Ru5Si3 (Pbam) by PBEsol -> modulus of rigidity 124 GPa, Young's modulus 324 GPa
Hf₆CO₂ (P-31m, no. 162), (0001) surface, slab: large by r2SCAN -> r2SCAN-calculated hydrogen adsorption energy ΔE_H -1.03 eV
CdZnSi₂P₄ (I-4, no. 82) by r²SCAN+rVV10 -> modulus of rigidity 50 GPa, Young's modulus 126 GPa
L12 Cu₃Au, (111) surface by PET-MAD, on structures that it relaxed and DFT didn't (remark: on (111), next to Cu) -> dissociative adsorption energy of H₂O with fragments on neighboring sites, relaxed and evaluated with a machine-learned potential -0.54 eV
Cd₂GeS₄ (I-42m, no. 121), neutral S vacancy by r2SCAN -> change in total supercell magnetisation on introducing a vacancy 0.00 μ_B
LiSc₄O₅ (I4/m, no. 87), (001) surface by r2SCAN (remark: on (001), nearest to Sc) -> r2SCAN H₂(g) dissociative chemisorption barrier 0.03 eV
CuAl₃₅As₃₆ (P-3m1, no. 164) by r2SCAN -> modulus of rigidity 36 GPa, Young's modulus 96 GPa
Hf₂NiGe₂ (C2/m, no. 12) by r2SCAN -> modulus of rigidity 82 GPa, Young's modulus 210 GPa
Pt2HfSi (Cmcm) by PBEsol -> modulus of rigidity 89 GPa, Young's modulus 236 GPa
SrCa₃Hf₄O₁₂ (Pm, no. 6) by an optimally tuned hybrid (PBE-based, with a spin-orbit correction) -> min. direct gap minus Eg (optimally tuned hybrid DFT) 0.00 eV
Ag₄Zn₇In₄GeTe₁₆ (I-4, no. 82) by HSEsol -> atomic volume 30.9 Å3/atom
KTaSBr₄ (C2, no. 5) by HSE06+D3 -> calculated bandgap 2.82 eV
Ta₅Ge₂As (I4/mcm, no. 140) by r2SCAN -> magnetization M 0.00 Bohr magnetons per atom
Ag₁₆HgCd₇Si₈S₃₂ (Cm, no. 8) by r²SCANh -> bandgap calculated with spin–orbit coupling (SOC) 2.07 eV, crystallographic density Dx 4.62 g/cm³, ΔE vs. competing phases 0 meV atom⁻¹
Ni₅Al₆ (P-3m1, no. 164) by r2SCAN -> modulus of rigidity 80 GPa, Young's modulus 205 GPa
Sc5Sn3 (P63/mcm) by r2SCAN -> crystallographic density Dx 5.15 g/cm³, ΔE vs. competing phases -82 meV atom⁻¹, cohesive energy 4.49 eV per atom, DOS at the Fermi level 0.62 per eV per atom
CuMg₇(O₂)₈ (P-1, no. 2) by HSE06 -> calculated bandgap 3.34 eV
Ba₃(AsO₄)₂ (R-3m, no. 166) by r2SCAN -> modulus of rigidity 36 GPa, Young's modulus 94 GPa
Al3O3(PO4) (R3m) by HSE06 -> atomic volume 10.1 Å3/atom
Hf₃BN₂ (Cmcm, no. 63), (010) surface by r2SCAN -> E_vac − EF 1.83 eV
BiSb₇F₄₀ (P-1, no. 2), (1-11) surface by r²SCAN+rVV10 -> ionization potential (IP) 10.83 eV
MgTiAu₂ (Fm-3m, no. 225), (211) surface by r2SCAN -> surface formation energy 1.35 J m⁻²
KHoW₂O₈ (C2/c, no. 15) by HSE06 (remark: 4f levels left out) -> calculated bandgap 5.21 eV
LiCaSb (Pnma) by r²SCAN+rVV10 -> modulus of rigidity 31 GPa, Young's modulus 73 GPa